Calculated properties

At the HSE06 level, a silicon substitutional on boron in Ag₂InBS₄ (space group I-4) shows a transition level above valence band (+1/0) of 2.12 eV and a transition level below conduction band (+1/0) of 0.03 eV. At the r2SCAN level, the (101) surface of La2Ir3Sb4 (space group Pnma) (ending in half a plane of Ir over Sb, La, La, Ir, 2 Sb, Sb, 2 Ir, Sb, Sb, 2 Ir, Sb, 2 Sb, Ir, La, La, La, Sb, LaSb, 2 Ir and Sb) shows a work function of 4.08 eV. According to r2SCAN with HSE06 band edges, a vacant lithium site in Li₈PbO₆ (space group R-3) (site 18f at 0.02 0.37 0.88) (remark: further charges may be stable) has a zero phonon line (electron capture at charge 0) of 2.94 eV, a relaxation energy (electron capture at charge 0) of 1.20 eV, a mean phonon energy (electron capture at charge 0) of 62 meV, a lower bound on the Huang Rhys factor (electron capture at charge 0) of 19.4, a classical barrier to nonradiative capture (electron capture at charge 0) of 0.63 eV and an emission peak if radiative (electron capture at charge 0) of 1.74 eV. At the HSE06 level, an aluminum substitutional on germanium neighboring an aluminum substitutional on germanium in quartz-type GeO₂ (remark: the host may rearrange around Al_Ge–Al_Ge(0)) shows a metastable transition level above valence band (0/-1) of 1.47 eV and a metastable transition level below conduction band (0/-1) of 4.00 eV. At the DD-RSH-CAM level, an aluminum antisite on the silicon site in Al₂Si₂O₇ (space group C2/c) shows a transition level above valence band (+1/0) of 1.32 eV, a transition level below conduction band (+1/0) of 8.37 eV, a transition level above valence band (0/-1) of 3.56 eV and a transition level below conduction band (0/-1) of 6.13 eV. According to r2SCAN, the (001) surface of TiB (space group Pnma) (ending in B over Ti) has a tensile surface stress averaged over directions of 1.5 N/m. At the r2SCAN+rVV10 with HSE06 band edges level, In vacancy in InAlAs2 (space group R3m) (in the growth that favours it most) (remark: further charges may be stable) shows a formation energy with Fermi level in mid gap of 2.50 eV. At the HSE06 level, a vacant oxygen site neighboring a magnesium substitutional on titanium in rutile (TiO₂) (remark: sensitive to the host's soft mode) shows a net spin moment (charge 0) of 0 μB and a net spin moment (charge -1) of 1 μB. According to r2SCAN with HSE06 band edges, a native sulfur interstitial in ordered Hg₀.₅Zn₀.₅S (space group P-4m2) has a transition level above valence band (+1/0) of 0.70 eV and a transition level below conduction band (+1/0) of 0.84 eV. At the r2SCAN+rVV10 with HSE06 band edges level, a rhenium substitutional on molybdenum in 3R-MoSeS (space group R3m) (in the growth that favours it most) shows a formation energy with Fermi level at valence band top (charge +1) of 0.02 eV and a formation energy with Fermi level at valence band top (charge 0) of 1.20 eV. At the r2SCAN with HSE06 band edges level, Ge on As's site in KAsF6 (space group R-3m) (in the growth that favours it most) (remark: further charges may be stable) shows a formation energy with Fermi level at valence band top (charge 0) of 0.25 eV and a formation energy with Fermi level at valence band top (charge -1) of 3.96 eV. According to r2SCAN with HSE06 band edges, Si on V's site in InVO4 (space group Cmcm) (remark: further charges may be stable) has a unpaired electrons (charge 0) of 1 and a unpaired electrons (charge -1) of 0.00.